Crystal	Case	Method	Remark	Quadrupole coupling C_Q of ¹⁷O [MHz]	Field-gradient asymmetry η
amorphous InZnO_x (In/Zn = 2/1)	O atom (bonded to 3 In and 1 Zn; 3.69 Å from the defect) at interstitial H (charge -1; as H on metal; nearest metals In at 1.8 Å, In at 2.1 Å, In at 2.4 Å, Zn at 3.0 Å and Zn at 3.1 Å)	DFT-r2SCAN	such values missed their lab check; a learned potential made the glass; usually not the lowest form at this charge	4.07	0.42